Relaxed structures from a DFT study of C on O's site next to Cl on O's site in Ga2O3 (C2/m); on the O site with 3 Ga at a mean 1.91 Å and the O site with 4 Ga at a mean 2.01 Å

They can include metastable forms, forms that only their symmetry keeps from distorting, and reference structures, such as a clean host or a free molecule. Many lattices were held, and may come from another functional. Learned potentials proposed many of the starting structures, and made any amorphous part.

A supercell with the defect (1 C, 1 Cl, 68 Ga and 100 O atoms, net moment 1 μB), relaxed in HSE06:
170
Lattice="-3.3507 -4.5598 -11.2842 -1.3888 -12.1593 5.641 -10.8679 6.0797 -5.6454" pbc="T T T"
Ga -13.492 1.519 -15.215
O -13.069 -4.553 -13.494
O -13.077 -1.514 -13.496
O -13.073 1.509 -13.458
Ga -10.178 -3.03 -12.943
Ga -10.183 0.008 -12.945
O -9.219 -4.558 -12.637
O -9.205 -1.506 -12.641
Ga -13.411 -6.071 -12.328
Ga -13.409 -3.039 -12.34
Ga -13.419 -0.013 -12.313
O -11.519 -6.072 -11.662
O -11.525 -3.034 -11.655
O -11.518 -0.016 -11.643
O -5.417 -4.56 -11.509
O -13.56 -7.591 -10.916
O -7.456 -6.081 -10.902
O -13.578 -4.561 -10.931
O -7.451 -3.04 -10.903
O -13.58 -1.522 -10.927
Ga -11.674 -4.561 -10.26
Ga -11.677 -10.636 -10.235
Ga -11.671 -7.591 -10.243
Ga -5.594 -6.077 -10.177
Ga -5.587 -3.043 -10.177
Ga -11.679 -1.528 -10.246
Ga -11.669 1.481 -10.249
O -9.761 -7.607 -9.918
O -3.649 -6.055 -9.915
O -9.766 -4.552 -9.913
O -9.769 -1.522 -9.901
O -9.748 1.507 -9.914
Ga -8.767 -9.117 -9.621
Ga -8.799 -6.078 -9.607
Ga -8.783 -3.04 -9.605
Ga -8.765 -0.012 -9.619
O -12.044 -12.146 -9.074
O -12.034 -9.118 -9.093
O -5.889 -7.611 -9.077
O -11.978 -6.074 -9.119
O -12.03 -3.041 -9.101
O -5.895 -1.51 -9.081
O -12.026 -0.012 -9.081
O -11.986 3.043 -9.141
O -5.938 -4.564 -9.023
O -8.303 -12.167 -7.857
O -8.281 -9.133 -7.858
O -8.291 -6.082 -7.85
O -8.286 -3.027 -7.845
O -8.305 0.004 -7.846
Ga -11.58 3.05 -7.352
Ga -5.432 -10.65 -7.318
Ga -11.523 -9.123 -7.34
Ga -5.44 -7.614 -7.299
Ga -11.556 -6.077 -7.331
Ga -5.456 -4.577 -7.269
Ga -11.524 -3.031 -7.348
Ga -5.456 -1.525 -7.301
Ga -11.553 0.007 -7.312
O -10.52 -7.621 -7.069
O -10.522 -4.534 -7.066
O -4.453 -12.176 -7.044
O -10.555 -10.65 -7.032
O -4.45 -9.129 -7.019
O -4.459 -6.093 -7.009
O -4.478 -3.052 -7.027
O -10.556 -1.505 -7.032
O -10.577 1.537 -7.04
O -10.521 4.515 -6.965
Ga -8.677 -13.672 -6.679
Ga -8.647 -10.645 -6.702
Ga -8.648 -7.607 -6.7
Ga -8.654 -4.558 -6.697
Ga -2.58 -3.047 -6.681
Ga -8.654 -1.516 -6.688
Ga -8.667 1.516 -6.679
O -12.888 -9.224 -6.066
O -6.771 -13.703 -6.029
O -6.763 -10.656 -6.015
O -6.772 -7.609 -6.003
O -6.788 -4.567 -5.981
O -6.776 -1.515 -5.997
O -6.776 1.522 -5.993
C -12.815 -6.082 -5.899
O -8.821 -12.173 -5.285
O -8.812 -9.142 -5.29
O -8.829 -6.086 -5.286
O -2.714 -4.577 -5.27
O -8.822 -3.023 -5.281
O -2.787 -1.583 -5.309
O -8.831 0.013 -5.282
O -8.82 3.039 -5.268
Ga -12.966 -7.725 -4.815
Ga -6.927 -12.164 -4.617
Ga -6.937 -9.126 -4.601
Ga -6.957 -6.081 -4.591
Ga -6.957 -3.043 -4.586
Ga -6.941 0.005 -4.595
Ga -6.951 3.043 -4.578
O -5.032 -15.222 -4.269
O -5.024 -12.17 -4.284
O -5.031 -9.128 -4.275
O -5.046 -6.084 -4.269
O -5.058 -3.064 -4.261
O -11.142 -1.507 -4.282
O -5.036 0.002 -4.266
O -11.153 1.534 -4.287
O -11.105 -7.628 -4.205
O -11.114 -4.537 -4.21
Ga -4.041 -13.691 -3.985
Ga -4.041 -10.649 -3.981
Ga -10.121 -9.149 -3.967
Ga -4.055 -7.602 -3.99
Ga -10.151 -6.08 -3.973
Ga -4.051 -4.57 -3.976
Ga -10.137 -3.014 -3.966
Ga -4.08 -1.539 -3.974
Ga -10.167 0.016 -3.983
Ga -10.176 3.058 -3.989
O -7.287 -10.647 -3.454
O -7.3 -7.602 -3.443
O -7.314 -4.564 -3.43
O -7.288 -1.515 -3.44
O -7.283 1.522 -3.43
O -3.617 -13.683 -2.2
O -3.608 -10.644 -2.202
O -9.663 -9.14 -2.193
O -3.612 -7.592 -2.217
O -9.701 -6.078 -2.189
O -3.585 -4.557 -2.206
O -9.676 -3.017 -2.197
O -3.683 -1.533 -2.179
O -3.684 1.533 -2.182
Ga -6.857 -10.631 -1.674
Ga -6.836 -7.586 -1.674
Ga -6.83 -4.56 -1.667
Ga -6.834 -1.522 -1.668
O -5.876 -12.155 -1.388
O -5.871 -9.11 -1.397
O -5.843 -6.075 -1.376
O -5.856 -3.045 -1.365
O -11.912 -4.515 -1.326
Ga -3.97 -9.107 -1.067
Ga -3.93 -6.076 -1.056
Ga -4 -12.159 -1.025
Ga -10.001 -7.616 -1.049
Ga -10.003 -4.536 -1.048
Ga -3.945 -3.045 -1.032
Ga -3.972 0.001 -1.024
O -2.025 -9.013 -0.434
O -8.157 -7.584 -0.354
O -2.03 -6.059 -0.376
O -8.157 -4.562 -0.358
O -2.035 -3.019 -0.384
O -4.176 -10.57 0.325
O -4.096 -7.578 0.352
O -10.234 -6.078 0.369
O -4.085 -4.553 0.357
Ga -2.109 -10.512 0.82
Ga -2.19 -7.561 1.024
Ga -2.19 -4.548 1.024
O -6.442 -9.09 1.38
O -6.417 -6.07 1.377
Ga -5.465 -10.618 1.663
Ga -5.427 -7.588 1.658
O -2.508 -9.122 2.137
O -2.533 -6.066 2.191
Cl -2.927 -12.159 2.495
Ga -2.103 -9.13 3.929
Ga -1.913 -12.159 4.458
